Computed values

AgBaCdCl6 [C2, no. 5] was studied in r2SCAN+rVV10, where its electron density-of-states effective mass equals 11 m_e, its CB effective density of states at room temperature equals 9.2e+20 cm⁻³, its splitting between the lowest CB and the next like-spin CB equals 3.53 eV, its hole mass equals 6.4 m_e, its hole DOS mass mdh equals 6.5 m_e and its effective density of states for holes at room temperature equals 4.1e+20 cm⁻³.
C10H11Cl4CuN3 [P-1, no. 2] was studied in r2SCAN+rVV10 shifted to the HSE06 gap, where its calculated absorption onset energy minus bandgap equals 0.01 eV, its threshold energy for direct absorption of 10 per micrometer equals 3.67 eV, its direct optical absorption coefficient α at λ = 589 nm equals 0.00 per μm and its ideal solar cell efficiency for a 0.5 μm thick absorber with direct absorption only equals 5.1 %.